Calculated properties

compound  system  method  remark  reaction energy per added molecule (from 0 to 0.9 per nm²) [eV]  reaction energy per added molecule (from 0.9 to 1.8 per nm²) [eV]  reaction energy per added molecule (from 1.8 to 2.7 per nm²) [eV]  reaction energy per added molecule (from 2.7 to 3.6 per nm²) [eV]  reaction energy per added molecule (from 3.6 to 4.5 per nm²) [eV]
a-Al2O3 with a surface OH coverage of 7.2 per nm²  inhibitor layer of butyltrihydroxysilane (bound by Si(nBu)(OH)3 + OH* → SiC4H11O3* + H2O), 1.11 nm² cell  optB88-vdW//r2SCAN+rVV10  r2SCAN+rVV10 missed its lab check on layers' densities and losses; one patch of a glass that a learned potential made; sensitive to the site; the slab has a lower form  -1.53  -1.12  -1.20  -1.15  -0.10